According to PBE+D3, Sn at the As position (site 1 of 3) in In2Ga2PAs3 (space group R3m) (1/12 substitution) (remark: doubtful: the moment doesn't fit the electron count, so bands are partly filled on this k-mesh) has a total magnetization of the cell of 0.614 μB and a max. atomic spin moment m_s of 0.088 μB.
At the PBE0 level, Sn at the In position (site 1 of 3) in In3AlS6 (space group R3) (1/9 substitution) (remark: doubtful) shows a total magnetization of the cell of 0.500 μB and a max. atomic spin moment m_s of 0.131 μB.
According to DFT-PBE, a neutral Nb monovacancy (site 2 of 2) in LaYNb2O8 (space group C2) (supercell size: 24 atoms) has a total magnetization of the cell of 5 μB and a max. atomic spin moment m_s of 0.985 μB.
According to WC, Sn at the Al position in CsAlO2 (space group Fd-3m) (1/8 substitution) has a total magnetization of the cell of 0.928 μB and a max. atomic spin moment m_s of 0.161 μB.
At the PBE+D3(BJ) level, a neutral H interstitial in trigonal Se (space group P3221) (27-atom cell) (remark: doubtful: it relaxed to a cell whose proportions differ from the given one's by over 8%) shows a total magnetization of the cell of 0.333 μB and a max. atomic spin moment m_s of 0.078 μB.
According to DFT-PBE, a neutral Y monovacancy in YSeH (space group P-6m2) (supercell size: 24 atoms) (remark: doubtful: the moment doesn't fit the electron count, so bands are partly filled on this k-mesh) has a total magnetization of the cell of 0.826 μB and a max. atomic spin moment m_s of 0.053 μB.
At the revPBE level, Hg at the Al position in ScIn2AlN4 (space group P-42m) (1/4 substitution) shows a total magnetization of the cell of 0.957 μB and a max. atomic spin moment m_s of 0.119 μB.
At the DFT-PBEsol level, a neutral Sn monovacancy in SnSi7 (space group R3) (supercell size: 32 atoms) (remark: doubtful) shows a total magnetization of the cell of 0.498 μB and a max. atomic spin moment m_s of 0.028 μB.
According to DFT (r2SCAN), a neutral Si vacancy (site 2 of 4) in GeSi2N4 (space group Pm) (42-atom cell) has a total magnetization of the cell of 4 μB and a max. atomic spin moment m_s of 0.677 μB.
According to DFT (LDA), Hg at the Na position (site 2 of 2) in Na2TaNbO6 (space group C2) (16.7% Hg-doped) has a total magnetization of the cell of 0.993 μB and a max. atomic spin moment m_s of 0.413 μB.
According to DFT-PBEsol, Ni at the Al position in GaAlPSb (space group Cm) ((10-10) biaxial strain ε_∥ = -1.5% (ordered-cell indexing), 1 of 9 sublattice sites) has a total magnetization of the cell of 1.02 μB and a max. atomic spin moment m_s of 0.424 μB.
According to r2SCAN+rVV10, N substituting for O (next to 1 Al and 2 Ga) in GaAlO3 (space group P21) (16.7% N) has a total magnetization of the cell of 1 μB and a max. atomic spin moment m_s of 0.597 μB.
According to DFT-PBEsol, Ca substituting for La (next to 7 Br and 2 Cl) in LaBr2Cl (space group Pm) (25% Ca) (remark: doubtful: the moment doesn't fit the electron count, so bands are partly filled on this k-mesh) has a total magnetization of the cell of 0.879 μB and a max. atomic spin moment m_s of 0.218 μB.
At the hybrid DFT (HSE06) level, a neutral Se vacancy in Mo2S2SeTe (space group P3m1) (24-atom cell) (remark: doubtful) shows a total magnetization of the cell of 0.500 μB and a max. atomic spin moment m_s of 0.210 μB.
At the DFT-PBEsol level, C substituting for N in Ge3N4 (space group I-43d) (1 in 16) shows a total magnetization of the cell of 1 μB and a max. atomic spin moment m_s of 0.355 μB.
According to DFT (LDA), Ca substituting for Y in YH3O3 (space group P63) (1 in 4) (remark: doubtful) has a total magnetization of the cell of 0.178 μB and a max. atomic spin moment m_s of 0.011 μB.
At the DFT-PBEsol level, a neutral As monovacancy in chalcopyrite ZnSiAs2 (supercell size: 32 atoms) (remark: doubtful: the moment doesn't fit the electron count, so bands are partly filled on this k-mesh) shows a total magnetization of the cell of 0.848 μB and a max. atomic spin moment m_s of 0.088 μB.
According to vdW-DF, Bi substituting for Ti (site 1 of 3) in HfTi3O8 (space group Cm) (1 in 9) has a total magnetization of the cell of 1 μB and a max. atomic spin moment m_s of 0.166 μB.
At the DFT-PBE level, a neutral N vacancy (site 2 of 4) in Sc3Al2GaN6 (space group R3) (24-atom cell) shows a total magnetization of the cell of 0.995 μB and a max. atomic spin moment m_s of 0.081 μB.
According to DFT-PBEsol, Mn at the Cr position in CuCrO2 (space group C2/m) (1/8 substitution) has a total magnetization of the cell of 1 μB.
According to rev-vdW-DF2, a neutral B vacancy (site 1 of 2) in BN (space group P-6m2) (36-atom cell) (remark: doubtful: the moment doesn't fit the electron count, so bands are partly filled on this k-mesh) has a total magnetization of the cell of 1.73 μB and a max. atomic spin moment m_s of 0.335 μB.
At the DFT-PBEsol level, a neutral V vacancy in YVO4 (space group I41/amd) (36-atom cell) shows a total magnetization of the cell of 1.001 μB and a max. atomic spin moment m_s of 0.349 μB.
According to DFT-PBEsol, a neutral Cs monovacancy in alpha-CsHF2 (supercell size: 32 atoms) has a total magnetization of the cell of 0.997 μB and a max. atomic spin moment m_s of 0.042 μB.
At the DFT (LDA) level, a neutral Hf monovacancy in β-HfNCl ((0001) biaxial strain ε = +1.6% (indexed on the ordered crystal's axes), 24 atoms per cell) shows a total magnetization of the cell of 2 μB and a max. atomic spin moment m_s of 0.388 μB.